Simulation summary

HSE06 predicts that tetragonal (P42/nmc) ZrO2 with La on 3.12% of the cation sites, Al on 3.12% of the cation sites and compensating vacancies on 1.56% of the O sites (stress-free, one quasi-random Zr30LaAlO63 cell) (remark: not checked against measurements; the tetragonal cell is distorted, and is tetragonal only on average) has a smallest of the three pseudocubic lattice parameters of 5.090 Å, a pseudocubic lattice parameter bpc, with apc ≤ bpc ≤ cpc of 5.101 Å and a long-axis lattice parameter of the pseudocubic cell of 5.216 Å.

ωB97X-D3(BJ) predicts that gaseous RuH(SiH3)(tmm)(CO)2 (tmm: trimethylenemethane) (remark: a species has a lower, rearranged form) has an electric dipole magnitude of 1.78 D.

r2SCAN+rVV10 predicts that the reaction Si-N + NH3 → Si-NH2 + H-N of one molecule with one Si-N bond in non-crystalline SiCN hydrogenated to 39 at.% H (cell formula Si36N22C28H54) (at one 1.72 Å bond picked as typical, with the attacked Si bonded to 2 N and 2 C, and the leaving N to 3 Si at angles of 113° and 121° to the bond, at the transition state) (remark: the glass is a bond-switching model; the attacked bond doesn't fully break; a higher saddle may lie on the way) has an imaginary-mode wavenumber with the rest of the host held rigid of 908 1/cm, an internuclear distance r between the attacked silicon and the leaving nitrogen of 1.88 Å, a Si–N distance (attacked atom to the molecule's N) of 1.98 Å, a N(molecule)–H(transferred) distance of 1.47 Å and a distance between the leaving N and the transferred H of 1.18 Å.

r2SCAN ΔSCF on r2SCAN+rVV10 geometries predicts that an O atom (in C3H2CoNO4; bonded to N, and to 2 Ru of the surface) of reacted Co(CO)3(NO) (turned into C3HCoNO4 (with H from the slab, on H and Ru)) on (0001) surface of ruthenium with every fcc hollow occupied by one hydrogen atom (0.99 nm⁻² coverage) (remark: its lab check passed, but had no case like this; other products may be lower) has an O 1s core-level binding energy (CLBE, Fermi-level reference, aligned to one measured peak) of 531.11 eV.

PBEsol (partly with r2SCAN force constants) + T-matrix and Boltzmann transport gives Ru_In in indium(III) phosphide (1×10²⁰ cm⁻³ of defects in the +1 charge state, neglecting phonon-carrier scattering) (remark: the same calculation in r2SCAN missed its lab check on dopants that give free carriers; the defect's scattering is probably a little low; from a small supercell, whose images affect the defect strongly) a lattice thermal conductivity reduction at 300 K of 46 % and an increase in inverse thermal conductivity at 300 K of 17 m K/kW.

rev-vdW-DF2 predicts that an ordered monolayer of the alkyne C6H10 (R-C≡CH → RCC* + ½ H2, R = butyl) on clean Co(0001) (Γ = 4.76 molecules nm⁻², 1/cell) (remark: not checked against measurements) has an energy of reaction per attached molecule starting from the unfunctionalised substrate and the gas (negative if downhill) of -2.36 eV, a ΔE_rxn per unit area (vs uncoated surface + gas, negative if exothermic) of -11.2 eV/nm² and a work function Φ of the uncoated substrate of 5.22 eV.

HSE06 gives a vacancy of B beside a vacancy of N in free-standing monolayer h-BN (remark: the conduction band edge is a weakly bound state; an unsure charge correction; such values missed their lab check) an Ec − ε(−2/−1) of -0.67 eV.

r2SCAN+rVV10 gives an unsupported 5-cation-layer (111) slab cleaved from ferroelectric o-ZrO2 (Pca21) (polar c axis, 1×2 supercell, 1 F⁻ adsorbed on the positive surface and as many O replaced by F on the negative surface per 92 Å² cell) (remark: not checked against measurements) an effective coordination number (ECN) in cation layer 1, counting from the positively polarised face of 5.6, an effective coordination number (ECN) in cation layer 2, counting from the positively polarised face of 6.7, an effective coordination number (ECN) in cation layer 3, counting from the positively polarised face of 6.7, an effective coordination number (ECN) in cation layer 4, counting from the positively polarised face of 6.7 and an effective coordination number (ECN) in cation layer 5, counting from the positively polarised face of 5.7.

HSE06-D3(BJ) on r2SCAN+rVV10 geometries predicts that one N2 molecule on free-standing nanoporous graphene (a C10 unit of two fused rings removed, 8 edge atoms each passivated by one H) (remark: r2SCAN+rVV10 missed its lab check on the few such cases measured; partly strain, at r2SCAN+rVV10's lattice constant) has a permeation TS energy (gas-phase reference) of 0.352 eV and an activation barrier Ea for the physisorbed species to penetrate the sheet of 0.48 eV.

HSE06 on r2SCAN geometries gives an O atom (bonded to 3 In and 2 Zn; to 2 In and 2 Zn without the defect; 2.80 Å from the defect) at an O vacancy holding one H (charge +1; as H on metal; the missing O was bonded to 3 In and 1 Zn; nearest metals Zn at 1.6 Å, In at 2.1 Å, In at 2.6 Å, Zn at 3.0 Å and In at 3.0 Å) in amorphous In-Ga-Zn oxide (In:Ga:Zn = 5:1:3) (remark: such values missed their lab check; a learned potential made the glass) a ¹⁷O QCC (C_Q) of -1.81 MHz.

r2SCAN gives an O atom (bonded to 1 Ga and 2 Zn; 1.73 Å from the defect) at interstitial H (charge +1; as a hydroxyl; nearest metals Ga at 2.4 Å, Zn at 2.4 Å, Zn at 2.4 Å, Zn at 2.7 Å and Zn at 2.9 Å) in Ga-Zn-O in the amorphous phase (Ga:Zn at. ratio 1:2) (remark: such values missed their lab check; a learned potential made the glass; includes a lasting rearrangement of the glass) a ¹⁷O QCC (C_Q) of 3.60 MHz and an electric field gradient asymmetry parameter of 0.65.

r2SCAN predicts that S_Ge in germanium (neutral charge state) (remark: rough, as its electronic state depends on the k-points) has a nearest-neighbor S–Ge distance of 2.49 Å and a sulfur–germanium separation for the 2nd through 4th closest neighboring germanium atoms of 2.55 Å.

ωB97M-V//ωB97X-D3(BJ) predicts that gaseous ZnBr2 (name: zinc dibromide) has a cation relaxation energy (E_relaxed − E_neutral geometry) of -0.09 eV and an energy of the optimised anion relative to the vertically formed anion of -0.88 eV.

r2SCAN on HSE06 geometries predicts that V_C in 4H-silicon carbide (P63mc, #186) (4H polytype, charge +1, spin 1/2, on the quasi-cubic site of C, about Cs symmetry, nucleus: C with 4 Si at 1.86 to 1.89 Å, 4.87 Å from the atom with the most spin, mean of 4 alike) (remark: in a test radical the isotropic part was over 25% off the all-electron value) has an isotropic ¹³C hyperfine coupling constant of 20.9 MHz and an axial component b of the carbon-13 hyperfine tensor (A∥ = a + 2b) of 2.65 MHz.

PBE0-D3(BJ)//ωB97X-D3(BJ) predicts that the gas-phase conversion of ZrF4 to Zr(HCOO)F3 via protonolysis by HCOOH with release of HF (remark: the same calculation in ωB97M-V missed its lab check on activation energies; the saddle lies below the separated products) has an activation enthalpy at 298 K relative to the separated reactants on the singlet surface of -8.4 kJ/mol.

HSE06 on r2SCAN geometries predicts that an O atom (bonded to 2 Ga and 2 Zn at 1.84 to 2.04 Å) in a-InGaZnO4 obtained at a quenching rate of 270 K ps⁻¹ (pristine, quenched model 6) (remark: such values missed their lab check; a learned potential made the glass) has a ¹⁷O QCC (C_Q) of -3.31 MHz.

rev-vdW-DF2//r2SCAN+rVV10 predicts that the surface obtained from bare rutile TiO2(110) by removing 0.9 O per nm² and incorporating 2 Cl for every O lost (1.15 nm² surface cell) (remark: a rebuilt layer, which a real surface needn't reach; sensitive to the slab's thickness) has a ΔE_vac vs. the unmodified surface (referenced to the potential deep in the slab) of 0.37 eV.

PBE0-D3(BJ)//ωB97X-D3(BJ) predicts that gaseous Hf(NMe2)3(OH) (name: tris(dimethylamido)(hydroxo)hafnium) (remark: not checked against measurements) has a VIE of 7.38 eV and an IP_ad of 6.86 eV.

ωB97M-V/SMD//B3LYP-D4 gives the aqueous cleavage of the Ge-O bond of GeF3-OSiH3 (a cluster model of SiGe's oxide) by HF (3 further explicit waters, etchant at 1 mol/L, associative path) (remark: this method missed its lab check; no saddle was found, so a constrained structure stands in for it; in ωB97M-V/SMD it lies below a neighboring minimum, so is no barrier from that side) a first transition-state free energy referenced to the reactants at infinite separation (germanium–oxygen bond formation, 25 °C) of 32.2 kJ/mol.

r2SCAN + a Boltzmann size-effect model predicts that Li2PdIn (F-43m, #216) ((110)-oriented single crystal, current in the (110) plane at 90° to [1-10], completely diffuse boundary scattering at the surfaces) (remark: not checked against measurements; its bulk resistivity comes from a calculation that missed its lab check) has an electrical resistivity as a 5 nm thin film at 295 K of 16.1 μΩ·cm, an electrical resistivity as a 10 nm thin film at 295 K of 12.5 μΩ·cm and an electrical resistivity as a 20 nm thin film at 295 K of 10.4 μΩ·cm.

HSE06 on r2SCAN geometries predicts that a Ga atom (bonded to 4 O; 3.36 Å from the defect) at an O vacancy holding one H (charge +1; as H on metal; the missing O was bonded to 1 In and 2 Ga; nearest metals Ga at 2.1 Å, Ga at 2.5 Å, In at 3.1 Å, Ga at 3.2 Å and Ga at 3.6 Å) in In-Ga-O in the amorphous phase (In:Ga at. ratio 2:1) (remark: such values missed their lab check; a learned potential made the glass; the sign means little, as η is near 1) has a C_Q(⁷¹Ga) of 17.8 MHz.

r2SCAN gives Si-terminated C49 HfSi2(010) with a flat, clean surface (cut with its top layer 2.10 Å above the next (Hf) layer, primitive surface cell) (remark: not checked against measurements) an interband share of electron reflection of 0.00.

r2SCAN+rVV10 predicts that a short-circuited IrO2(101)/AlN(0001)/IrO2(101) capacitor with a wurtzite film and O-terminated electrodes (8 cation planes thick, rutile IrO2 strained to fit the film, single domain, polarized from bottom to top, with one N moved from the film's outermost layer into the electrode at the bottom interface, one per 50 Å², neutral cell, planes counted from the interface that the polarization points away from) (remark: not checked against measurements; an electrode reconstructed; the vacancy moved or changed its form; the defect is spread over several sites) has an out-of-plane polar shift between the cation and anion sublattices at cation layer 1 of 0.79 Å, an out-of-plane polar shift between the cation and anion sublattices at cation layer 2 of 0.58 Å, an out-of-plane polar shift between the cation and anion sublattices at cation layer 3 of 0.58 Å, an out-of-plane polar shift between the cation and anion sublattices at cation layer 4 of 0.58 Å, an out-of-plane polar shift between the cation and anion sublattices at cation layer 5 of 0.58 Å and an out-of-plane polar shift between the cation and anion sublattices at cation layer 6 of 0.58 Å.

B2GP-PLYP-D3(BJ)//ωB97X-D3(BJ) gives dissociative ionization of gaseous GeCl2(OH2) into GeCl(OH2) + Cl⁺ + 2 e⁻ by electron impact (remark: not checked against measurements) a 0 K thermochemical threshold energy of 17.04 eV.

B2GP-PLYP-D3(BJ)//ωB97X-D3(BJ) predicts that the gas-phase dissociation Pd(CO)3 → Pd(CO)2 + CO (remark: not checked against measurements) has a 0 K bond dissociation energy of 0.79 eV.

rev-vdW-DF2 predicts that SiH2Cl2* on Ni/Si-terminated NiSi(111) with Si* preadsorbed at 2.6 nm⁻² (surface cell area 1.16 nm²) (remark: this method missed its lab check on clean surfaces) has an E_ads (negative if bound) of -0.40 eV and a ΔE_ads relative to the clean surface (positive = weaker adsorption) of 0.00 eV.

transition-state theory on r2SCAN+rVV10 gives the reaction Si-O + H2O → Si-OH + H-O of one molecule with one Si-O bond in BSG (Si30B8O72, B:Si = 4:15) (attack at the Si of one SiO4 unit, 1.63 Å bond taken as typical, leaving O shared by 2 Si with a bridging angle of 140°) (remark: not checked against measurements; the glass is a bond-switching model; no tunnelling or back reaction) a log10 of the pre-exponential factor in s⁻¹ at 900 °C, including the zero-point contribution of 11.0.

rev-vdW-DF2 predicts that Hf-substituted PtSi(011) (Si-terminated, one Si → Hf, site depth 5.1 Å) (indices refer to a cell with b < a < c) (remark: this method missed its lab check on pure metals) has a Hf_Si defect formation energy with chemical potentials from solid Hf and solid Si of 0.17 eV.

r2SCAN predicts that Σ3 (112)[1-10] symmetric tilt grain boundary of CsCl-structured NiAl with substitutional Sn on Al sites (segregant areal density 1.24 nm^-2) has a closest Sn-Ni approach of 2.54 Å, a closest Sn-Al approach of 2.96 Å and a Δδn (normal expansion, relative to clean GB) of 0.05 Å.

harmonic transition-state theory on RPBE//rev-vdW-DF2 predicts that the dissociation of adsorbed CH2C into adsorbed CH2 and adsorbed atomic carbon on the Si-terminated (111) surface of C54 TiSi2 has a base-10 logarithm of the forward reaction rate constant in s⁻¹ at 200 °C of 0.0, a base-10 logarithm of the forward reaction rate constant in s⁻¹ at 300 °C of 2.3 and a base-10 logarithm of the forward reaction rate constant in s⁻¹ at 400 °C of 3.9.

PBEsol ΔSCF on r2SCAN+rVV10 geometries gives an F atom (bonded to S; F-S 1.57 Å; one of 2 alike) of intact adsorbed SF4 on bare Ir(111) (coverage 0.98 per nm²) (remark: its lab check passed, but had no case like this; at best metastable, as a reacted form is lower) a F 1s core-level binding energy (CLBE, Fermi-level reference, aligned to one measured peak) of 686.28 eV.

RPBE + dilute-defect thermodynamics with r2SCAN vibrations gives Si_i in calcium disilicide (R-3m, #166) (most favourable hollow-site position identified, excluding dumbbell configurations) (remark: not checked against measurements) a log10 of the equilibrium defect concentration per lattice site at 400 °C in the stoichiometric crystal of -13.7, a log₁₀ of the thermal-equilibrium defect concentration per lattice site at 400 °C for an 0.2 at.% Ca excess of -16.8 and a log₁₀ of the thermal-equilibrium defect concentration per lattice site at 400 °C for an 0.2 at.% Si excess of -12.1.